Computed values

According to r²SCAN, the (010) surface of In4Sn5 (C2/m) (7.2 Å film) (remark: doubtful) has a density of electronic states g(E) within roughly 0.2 eV on either side of the Fermi level of 0.305 states/eV per atom. According to PBEsol, the (001) surface of LaRhIn2 (Cmcm) (15.8 Å film) has a density of electronic states g(E) within roughly 0.2 eV on either side of the Fermi level of 0.566 states/eV per atom. According to PBEsol, La2BiTe (R-3m) has a density of electronic states g(E) within roughly 0.2 eV on either side of the Fermi level of 0.491 states/eV per atom, a mean Fermi velocity ⟨v_F⟩ of 5.358 10⁵ m/s, a Hill-averaged shear modulus G_H of 28.84 GPa, a Hill Young's modulus E_H of 74.04 GPa, an elastic stiffness coefficient c11 of 95.38 GPa and an elastic stiffness coefficient c12 of 29.79 GPa. At the LDA level, a (101)-oriented slab of Nb5Al3 (approximately 11 Å thick, with Hf on the outermost Nb sites) shows a density of electronic states g(E) within roughly 0.2 eV on either side of the Fermi level of 0.915 states/eV per atom. According to PBEsol, the (0001) facet of hexagonal Cu3Sn (No. 194) (6.4 Å thin film) has a density of electronic states g(E) within roughly 0.2 eV on either side of the Fermi level of 0.395 states/eV per atom. At the r²SCAN level, the (0 1 0) facet of orthorhombic MoRhP (No. 62) (5.8 Å thin film) shows a density of electronic states g(E) within roughly 0.2 eV on either side of the Fermi level of 0.450 states/eV per atom. At the LDA level, the (1 0 0) facet of tetragonal FeSb2O6 (No. 136) (7.0 Å thin film) shows a density of electronic states g(E) within roughly 0.2 eV on either side of the Fermi level of 0.243 states/eV per atom and a largest on-site spin moment of 3.686 μB. According to vdW-DF-C09, tetragonal Mg6AuZn (No. 139) has a density of electronic states g(E) within roughly 0.2 eV on either side of the Fermi level of 0.345 states/eV per atom. According to MS1, the (1 0 1) facet of tetragonal Hf4FeGa (No. 124) (8.3 Å thin film) has a density of electronic states g(E) within roughly 0.2 eV on either side of the Fermi level of 1.173 states/eV per atom. According to HSE06, the (11-20) facet of trigonal HfZrCSb (No. 164) (5.1 Å thin film) has a density of electronic states g(E) within roughly 0.2 eV on either side of the Fermi level of 0.352 states/eV per atom. At the r2SCAN+D3(BJ) level, a free-standing 2D crystal of rhombohedral PtPd2Te3Se3 (No. 146) (thickness of 4 layers) shows a density of electronic states g(E) within roughly 0.2 eV on either side of the Fermi level of 0.384 states/eV per atom. According to PBEsol, the (10-10) facet of trigonal Pt2In3 (No. 164) (11.8 Å thin film) has a density of electronic states g(E) within roughly 0.2 eV on either side of the Fermi level of 0.379 states/eV per atom.